{"formula": "amorphous SiO2 with an OH coverage of 4.1 nm⁻²", "case": "etch step (*O)3SiF + HF(g) → (*O)2SiF2 + *OH (HF breaking the Si-O back bond), initial bond lengths at one Si site: Si–F 1.59 Å, Si–O 1.60, 1.63, 1.63 Å, cell area 1.45 nm²", "xc": "HSE06-D3(BJ)//r2SCAN+rVV10", "remark": "r2SCAN+rVV10 missed its lab check on barriers; one patch of a glass that a learned potential made; one site of one small amorphous model; the reference surface relaxed to a lower form; the surface is metastable, as it has a lower form", "activation energy Ea, referenced to the adsorbed state [eV]": 1.31}